Computed values

At the optB88-vdW//rev-vdW-DF2 level, Cu(acac)2 adsorbed on Al-terminated θ-CuAl2(001) precovered with 1.6 acac per nm² (1.83 nm² cell, acac: acetylacetonate) (remark: the same calculation in rev-vdW-DF2 missed its lab check on clean surfaces; the surface itself rearranges; the layer rearranges into a higher form than its reference, and a lower one may exist; it may split as it lands) shows an adsorption energy E_ads (negative = bound) of -4.52 eV.
At the r2SCAN+rVV10 level, the band of the Si-Cl stretch of Cl bonded to Si (mixed with the motion of the slab's own bonds; one mode per cell) at the reacting site after the step Si-H* + HfCl4 → Si-Cl* + HfHCl3 on Si(100)-(2×1):H with one H bonded to each Si of every dimer (cell area 1.2 nm²) (remark: not checked against measurements; this method's intensities are noisy on Si and Ge, and weak ones by twofold or more; the product may have lower forms) shows an IR band intensity per simulation cell (electric field along the surface normal) of 26 km/mol.
At the r2SCAN + harmonic transition-state theory level, an O vacancy near the interface of amorphous Al2O3 on amorphous InGaZn4O7 (5.1 Å into the amorphous Al2O3 from interface 2, total charge +2, reaction: H in the O vacancy + H on a nearby anion → the vacancy + H2) (remark: one path at one site in one model; may include a change elsewhere in the stack; only H's modes are counted; no tunnelling; not checked against measurements) shows a k_H/k_D for the forward reaction at 125 °C of 3.2, a k_H/k_D for the forward reaction at 400 °C of 2.1, a hydrogen-to-deuterium isotope effect on the backward reaction rate at 125 °C of 1.8 and a hydrogen-to-deuterium isotope effect on the backward reaction rate at 400 °C of 1.8.
According to HSE, strontium on the germanium site in ordered Ge0.25Si0.75 (P-4m2, tetragonal) (alloy with ordered site occupancies) (remark: a charge may not be stable; this method missed its lab check) has a lowest thermodynamically stable charge state of -2 e.
According to r2SCAN+rVV10, the InCl3 adsorption complex on clean Ir(111) (molecular adsorption, coverage 0.98 nm⁻²) (remark: this method missed its lab check; counts from the monomer, though the vapour can be largely dimers; at best metastable, as a reacted form is lower in r2SCAN+rVV10) has an adsorption energy (negative if bound) of -2.86 eV.
According to binary-encounter-Bethe (BEB) theory on Hartree-Fock orbitals with an ωB97M-V threshold, gaseous SiMe(OSiH3) (name: methyl(siloxo)silicon) (remark: not checked against measurements) has a total ionization cross section at an incident electron energy of 10 eV of 0.406 Å², a total ionization cross section at an incident electron energy of 12 eV of 0.904 Å², a total ionization cross section at an incident electron energy of 15 eV of 1.97 Å², a total ionization cross section at an incident electron energy of 20 eV of 4.61 Å², a total ionization cross section at an incident electron energy of 30 eV of 8.34 Å² and a total ionization cross section at an incident electron energy of 50 eV of 11.1 Å².
According to DD-r2SCAN, a substitutional carbon dopant paired with an interstitial fluorine atom in α-Ge (lowest-energy configuration for each charge state) has a (+1/-1) level relative to the valence band maximum of 0.16 eV, a dε(+1/-1)/dP, referenced to the VBM of -31 meV/GPa and a pressure coefficient of E_C − ε(+1/-1) of 79 meV/GPa.
At the r2SCAN + defect scattering theory level, magnesium on the aluminum site in CuAl (C2/m, monoclinic) (4i Wyckoff site of Al, closest atom Cu at a distance of 2.50 Å, unit cell with β = 125°) (remark: not checked against measurements) shows an orientationally averaged specific residual resistivity (dilute limit) of 1.54 μΩ cm per at.%, a dρ_0,a/dc (c → 0) of 1.69 μΩ cm per at.%, a dilute-limit defect resistivity per at.% for current along b of 1.47 μΩ cm per at.% and a c-axis residual resistivity per atomic percent in the dilute limit of 1.33 μΩ cm per at.%.
At the rev-vdW-DF2 level, the reaction of adsorbed Mo(NH2)I to form adsorbed Mo(HI)(NH) at the molybdenum/nitrogen-terminated (001) face of beta-phase Mo2N (remark: a lower path, on which other bonds change too, may exist; the barrier may be too low, as DFT didn't follow the whole path) shows a nitrogen-hydrogen distance in the activated complex (bond being broken) of 2.15 Å, a length of the forming I-H bond in the transition state of 1.68 Å, a magnitude of the TS imaginary frequency with the slab atoms held fixed of 433 1/cm, a net atomic Bader charges summed over the adsorbate in the transition state of -0.23 e and a ΔZPE‡ (forward) of -0.19 eV.
At the HISS level, oxygen interstitial (O_i) in amorphous Ga-Zn oxide with Ga:Zn = 1:1 (at a site where it rests at charge 0 as a peroxide ion, with O bonded to Zn at 2.10 Å, Ga at 2.25 Å, Ga at 2.27 Å, Zn at 2.34 Å, and O bonded to Zn at 1.98 Å, Zn at 2.06 Å, Zn at 2.06 Å, Fermi level at the conduction band minimum, against ½O2) (remark: a learned potential made the glass; not checked against measurements, and a related check on crystals missed; one site in one model) shows a defect formation energy E^f[X^q] for q = 0 of 1.33 eV and a defect formation energy E^f[X^q] for q = -2 of -2.70 eV.
At the PBE0-D3(BJ)/SMD//B3LYP-D4 level, the aqueous cleavage of the Si-O bond of Si(OH)2-O in the ring Si(OH)2O(Si(OH)2O) (a cluster model of strained SiO2) by OH⁻ (microsolvated by 3 extra waters, 1 mol/L etchant, associative route) (remark: this method missed its lab check; the change with temperature is unreliable) shows a log10 k (Eyring, per bond, k in s⁻¹, 80 °C, 1 M etchant) of 6.7.
At the r2SCAN-D4/SMD//B3LYP-D4 with no outer waters level, the aqueous conversion of [Ca(C6H4O2)(H2O)6] (capped octahedral, singlet, ligand bound by 1 phenolic O) to [Ca(C6H4O2)(H2O)7] (square antiprismatic, singlet, ligand bound by 1 phenolic O) (balanced by liquid water; ligand, in any protonation state: catecholate) (remark: not checked against measurements) shows a standard-state Gibbs free energy change (25 °C) of 2.2 kJ mol⁻¹.